Computed values

An O atom (bonded to 2 In and 1 Ga; to 3 In and 1 Ga without the defect; 3.72 Å from the defect) at an O vacancy holding two H (charge +2; as one H on metal and a hydroxyl; the missing O was bonded to 1 In, 1 Ga and 2 Zn; nearest metals Ga at 1.8 Å, Zn at 2.1 Å, In at 2.3 Å, Zn at 2.5 Å and Zn at 3.3 Å) in a-InGaZnO4 obtained at a quenching rate of 270 K ps⁻¹ was studied in r²SCAN (remark: such values missed their lab check; a learned potential made the glass), where its ¹⁷O quadrupole coupling C_Q (eQV_zz/h) equals 4.16 MHz and its η_Q equals 0.52.